Computed values

| Crystal | Space group | System | Theory | DOS within ~0.2 eV of E$_{F}$ [states/eV per atom] |
|---|---|---|---|---|
| Ta3CN2 | Amm2 | (010) surface, 4.6 Å film | DFT-r2SCAN | 1.008 |